crystal	space group	case	functional	remark	energy of substitution [eV]
CuNiIrS4	Imma	niobium substitutional on iridium, 1 in 4	DFT (PBEsol)	-	-1.84
CuInSi2O6	R3	Cd substituting for Cu, 1 in 4	MACE-MPA-0 (machine-learned potential)	-	-0.19
In3GaAs2Sb2	Pmm2	bismuth substitutional on antimony, 1 in 8	HSE06 hybrid DFT	doubtful: it includes the strain energy of another functional's geometry	0.45
La2ZnN2	I4/mmm	P substituting for N, 1 in 10	SevenNet-l3i5 (machine-learned potential)	-	0.54
CaCu2Zn2	I4/mmm	Ga substituting for Zn, 1 in 10	MS-B86bl	doubtful: it includes the strain energy of another functional's geometry	-0.46
Pb4Hf3TiO12	Pm	antimony substitutional on lead (site 3 of 3), 1 in 8	DFT (PBEsol)	-	1.78
B2 VRu	-	nickel substitutional on vanadium, 1 in 16	DFT (PBEsol)	-	-0.39
SnGeSeTe	Cm	antimony substitutional on selenium, 1 in 9	MACE-MPA-0 (machine-learned potential)	doubtful	0.99
Sn5Ge3Si4	Pm	indium substitutional on tin (site 5 of 5), 1 in 10	PET-OMAD-S (machine-learned potential)	-	0.21
In2PAs	Cm	carbon substitutional on phosphorus (site 1 of 4), 1 in 8	DFT-LDA	doubtful: it includes the strain energy of another functional's geometry	3.38
Ca2CuGa3Al4	C222	germanium substitutional on gallium (5-fold site), 1 in 9	DFT-LDA	doubtful: it includes the strain energy of another functional's geometry	0.13
RaCd2Sb2	P-3m1	silver substitutional on cadmium, 1 in 12	mBEEF	doubtful: it includes the strain energy of another functional's geometry	0.59